formula  system  theory  remark  result
α-quartz SiO2(0001) with 9.7 Q2 silanols (OH groups) per nm²  etch step (*O)2Si(OH)2 + HF(g) + HF(g) → (*O)SiF(OH)2 + *OH + HF(g) (HF breaking the Si-O back bond, with a second HF as the proton's relay), in-plane supercell area: 1.44 nm2  ωB97M-V//r²SCAN+rVV10 with a CCSD(T) cluster correction  r2SCAN+rVV10 missed its lab check on barriers; a higher saddle may lie on the way; a lower path may exist; the saddle covers only a later part of the step; the saddle covers only part of the step  reverse activation barrier relative to the adsorbed products 0.76 eV
Si(111) with one Cl on each top Si atom  etch step (*Si)3SiCl + Cl(g) → (*Si)2SiCl2 + *Si• (Cl• breaking the Si-Si back bond), in-plane supercell area: 1.15 nm2  HSE06-D3(BJ)//r²SCAN+rVV10  this method missed its lab check on barriers; its electronic state is in doubt; semilocal DFT tends to lower or remove radicals' barriers; the etchant has already bound at the start; the saddle covers only part of the step; the saddle may be that of another motion  E_b,rev 0.35 eV
an O vacancy near the interface of SiO2 on Si(001)  0.0 Å into the Si from interface 1, total charge 0, reaction: Si-Si + HF → Si-F + H-Si  r²SCAN+rVV10  one path at one site in one model; an end point may not be fully relaxed; more than one step, with one saddle converged; the path dips below its end; not checked against measurements  E_TS − E_FS 1.59 eV
near-interface Si dangling bond backed by three O, SiO2 on Si0.75Ge0.25(001) strained to Si  3.6 Å into the amorphous SiO2 from interface 2, total charge 0, reaction: Si-H + HF → Si-F + H2  r²SCAN+rVV10  one path at one site in one model; the products have a lower arrangement; not checked against measurements  E_TS − E_FS 2.56 eV; E_FS − E_IS -0.96 eV
undercoordinated C atom with three Si neighbours near the interface of 4H-SiC/SiO2 on the polar faces of the 4H-SiC  0.8 Å into the 4H-SiC from interface 2, the C face, (000-1), of 4H-SiC against SiO2, total charge 0, reaction: C-F + H2O → C-OH + HF  HISS  one path at one site in one model; not checked against measurements  E_TS − E_FS 3.92 eV